Computed values

(01-12) surface of α-AlF3 at its hexacoordinate site, ligand transfer F* + CCl4 → Cl* + CFCl3, which hands Cl to a top Al atom (originally bonded to 6 F), 1.92 nm² supercell by r2SCAN+rVV10 (remark: the saddle may be that of another motion) => Cl-Al distance at the transition state (a bond that the reaction forms) 2.75 Å, C-F distance at the transition state (a bond that the reaction forms) 3.07 Å, C-Cl distance at the transition state (a bond that the reaction breaks) 1.86 Å, F-Al distance at the transition state (a bond that the reaction breaks) 2.25 Å, lower bound on the transition state's imaginary frequency 123 cm-1
fluorinated α-Al2O3(0001), θ(F) = 10.2 nm⁻², ligand transfer F* + TiCl4 → Cl* + TiFCl3, which hands Cl to a top Al atom (originally bonded to 2 O and 2 F), 1.37 nm² supercell by r2SCAN+rVV10 (remark: the starting site has a lower form) => Cl-Al distance at the transition state (a bond that the reaction forms) 2.12 Å, Ti-F distance at the transition state (a bond that the reaction forms) 1.90 Å, Ti-Cl distance at the transition state (a bond that the reaction breaks) 3.33 Å, F-Al distance at the transition state (a bond that the reaction breaks) 1.90 Å, lower bound on the transition state's imaginary frequency 25 cm-1